DFT results

At the PBEsol level, TiSi2 [I4/mcm] shows a DOS within ~0.4 eV of E_F of 0.897 states/eV per atom. At the optB88-vdW level, YTl [R-3m] shows a DOS within ~0.4 eV of E_F of 0.715 states/eV per atom. According to PBEsol, Ru3OsSi4 [Im-3m] has a DOS within ~0.4 eV of E_F of 0.153 states/eV per atom, a G_H of 123.9 GPa, a Hill Young's modulus E_H of 324.9 GPa, a highest Γ-point phonon frequency of the simulation cell of 328.8 cm⁻¹, an energy relative to the composition-weighted average of OsSi and RuSi in their Pm-3m forms of 2.297 meV atom⁻¹ and a Poisson's ratio (Hill) of 0.311. According to PBE, NiAs2 [Pa-3] (using the PtAs2 cell parameters) has a DOS within ~0.4 eV of E_F of 0.394 states/eV per atom.